DFT results

YRh₂Zn₃ (space group #191) / LDA / E_form -0.54 eV/atom
PtAg₂ (space group #139) / AM05 (remark: doubtful: it includes the strain energy of another functional's geometry) / E_form 0.02 eV/atom
Zn₄GaGe (space group #47) / SG4 / E_form 0.07 eV/atom
CaPdZn₆ (space group #123) / PBEsol / E_form -0.19 eV/atom
ordered YCo₂Al₀.₅Ga₁.₅ (space group #38) / PBEsol / E_form -0.43 eV/atom
K₂MgGeTe₄ (space group #121) / r2SCAN / E_form -0.86 eV/atom
NiCo2Ge2 (space group P3m1) / r2SCAN / E_form -0.02 eV/atom
Sr3MgIn2 (space group P4/mmm) / rev-vdW-DF2 (remark: doubtful: it includes the strain energy of another functional's geometry) / E_form -0.36 eV/atom
ordered YHf₀.₇₅Zr₀.₂₅Sb (space group #12) / optB88-vdW (remark: doubtful: it includes the strain energy of another functional's geometry) / E_form -0.74 eV/atom
HgGaCl (space group P3m1) / r2SCAN+rVV10 / E_form -0.43 eV/atom
HfZrSnC (space group P-6m2) / HSE06 / E_form -0.90 eV/atom
TaGeSi (space group #15) / mBEEF (remark: doubtful: it includes the strain energy of another functional's geometry) / E_form -0.23 eV/atom
SrAgGaN (space group #129) / HSE06 (remark: doubtful: it includes the strain energy of another functional's geometry) / E_form -0.38 eV/atom
Ca₄SbCl₅ (space group #71) / BLYP / E_form -2.22 eV/atom
AgAlSiS₄ (space group #82) / optB86b-vdW / E_form -0.82 eV/atom
BaPtCuGe₂ (space group #119) / PET-OMAD-S (machine-learned potential) / E_form -0.53 eV/atom
NaLiCdSiS₂Se₂ (space group #1) / r2SCAN+D3(BJ) / E_form -1.03 eV/atom
SbInSe₃ (space group #161) / PBEsol / E_form -0.32 eV/atom
SrGa₄Se₇ (space group #15) / r2SCAN+D4 (remark: doubtful: it includes the strain energy of another functional's geometry) / E_form -0.94 eV/atom
Ag2InGa (space group P4/mmm) / r2SCAN+rVV10 / E_form 0.05 eV/atom
MnFe₃Au₂C₂ (space group #6) / PET-OMat-S (machine-learned potential) / E_form 0.03 eV/atom
Ga5NAs4 (space group I-4) / PBEsol / E_form -0.28 eV/atom
TiZrGe (space group #139) / r2SCAN / E_form -0.52 eV/atom
BaPbI (space group #166) / r2SCAN+rVV10 / E_form -1.44 eV/atom
TiPt2 (space group Immm) / TM / E_form -0.86 eV/atom
ordered Ta₀.₇₅Nb₀.₂₅Cr₂ (space group #115) / r2SCAN / E_form 0.08 eV/atom
AlGa₂NAs₂ (space group #44) / HSE06 / E_form -0.37 eV/atom
CsAg₂Bi (space group #59) / HSE06 / E_form -0.22 eV/atom
MnAu₃S₄ (space group #121) / HSE06 (remark: doubtful) / E_form -0.01 eV/atom
MgCuP (space group #129) / PET-OMAD-S (machine-learned potential) / E_form -0.45 eV/atom
ordered NbTaSi₀.₂₅Ge₀.₇₅ (space group #38) / LDA (remark: doubtful: it includes the strain energy of another functional's geometry) / E_form -0.39 eV/atom
CuS (space group #216) / rev-vdW-DF2 / E_form -0.28 eV/atom; vs measured: CuS (covellite, P63/mmc): formation enthalpy = -53.1 kJ/mol, or -0.275 eV/atom (298.15 K)